Calculations on tetragonal HfVO4 (P-421m, #113) with MACE-MPA-0 (machine-learned potential) yield a shear modulus (Hill average) of 90.22 GPa, a Young's modulus (Hill average) of 236.1 GPa, an elastic constant C11 of 261.5 GPa, an elastic constant C12 of 178.8 GPa, an elastic constant C13 of 151.5 GPa and an elastic constant C33 of 375.1 GPa.
With MACE-MPA-0 (machine-learned potential), we obtain for orthorhombic GaAl2N3 (Cmc21, #36) a shear modulus (Hill average) of 108.1 GPa, a Young's modulus (Hill average) of 269.1 GPa, a Poisson's ratio (Hill average) of 0.244, a Vickers hardness (empirical estimate) of 16.33 GPa, a longitudinal speed of sound in a polycrystal of 8.760 km/s and a transverse speed of sound in a polycrystal of 5.096 km/s.